{"compound": "α-Al2O3", "space_group": "R-3c", "system": "interstitial W, in its lowest form at each charge", "method": "HSE06", "remark": "the supercell may bias an open shell's anisotropy; not checked against measurements", "lowest principal value of the elastic dipole (positive if it expands the crystal) (charge +2, Fermi level at the valence band top) [eV]": 27.2, "middle principal value of the elastic dipole (positive if it expands the crystal) (charge +2, Fermi level at the valence band top) [eV]": 27.2, "highest principal value of the elastic dipole (positive if it expands the crystal) (charge +2, Fermi level at the valence band top) [eV]": 46.5}
{"compound": "isolated Hg⁰–Pb⁰ atom pair", "system": "most stable electronic state found within the spin-unrestricted approach", "method": "scalar-relativistic PBE0", "remark": "unlike r2SCAN's", "net number of unpaired spins (0.6 Å apart)": 4}
{"compound": "4H-silicon carbide", "system": "Sr_Si defect, 4H polytype, quasicubic silicon site, -2 charge state, without phonon-electron scattering, orientational average", "method": "PBEsol (partly with r2SCAN force constants) + T-matrix and Boltzmann transport", "remark": "the same calculation in r2SCAN missed its lab check on dopants that give free carriers; the defect's scattering is probably a little low; may not be converged in the phonon mesh; from a small supercell, whose images affect the defect strongly", "threshold defect concentration (lowering the lattice thermal conductivity at 300 K by 10%) [cm⁻³]": 1.8e+18, "threshold defect concentration (lowering the lattice thermal conductivity at 300 K by 50%) [cm⁻³]": 3.3e+19}
{"compound": "amorphous indium-gallium oxide (3:1 In:Ga)", "system": "In atom (bonded to 6 O at 2.11 to 2.61 Å), sample 4, generated by quenching, no defect introduced", "method": "r2SCAN", "remark": "such values missed their lab check, which had only other elements; a learned potential made the glass", "quadrupole coupling C_Q of ¹¹⁵In [MHz]": 264, "field-gradient asymmetry η": 0.11}
{"compound": "amorphous silicon oxycarbide with 9% C and no H (modelled as Si42C10O64)", "system": "reaction Si-O + H2O → Si-OH + H-O of one molecule with one Si-O bond, at one 1.67 Å bond picked for a low transition state, with the attacked Si bonded to 4 O, and the leaving O to 2 Si at an angle of 133° to the bond, at the transition state", "method": "r2SCAN+rVV10", "remark": "the glass is a bond-switching model", "imaginary wavenumber with the rest of the glass held still [cm-1]": 771, "distance from the attacked Si to the leaving O [Å]": 2.03, "distance from the attacked Si to the molecule's O [Å]": 1.78, "distance from the molecule's O to the transferred H [Å]": 1.13, "distance from the leaving O to the transferred H [Å]": 1.31}
{"compound": "an extra Zn atom in amorphous SiOₓ with x = 1.75", "system": "charge 0, mean over cells", "method": "HSE06 on r2SCAN geometries", "remark": "not checked against measurements; the glass is a bond-switching model", "barrier to migrate 10 Å from its lowest site [eV]": 1.28}
{"compound": "ethyl mercaptan adsorbed on the clean (0001) surface of titanium", "system": "undissociated, 0.84 molecules/nm²", "method": "vdW-DF2", "remark": "the same calculation in r2SCAN+rVV10 missed its lab check; at best metastable, as a reacted form is lower in r2SCAN+rVV10", "adsorption energy (negative if bound) [eV]": -1.11}
{"compound": "clean (-111)-oriented slab of monoclinic ZrO2", "system": "ligand transfer O* + NbCl5 → O-NbCl4* + Cl*, which hands Cl to a top Zr atom (originally bonded to 6 O), in-plane supercell area: 1.33 nm2", "method": "r2SCAN+rVV10", "length of the new Cl-Zr bond in the product [Å]": 2.42, "length of the new Nb-O bond in the product [Å]": 1.82}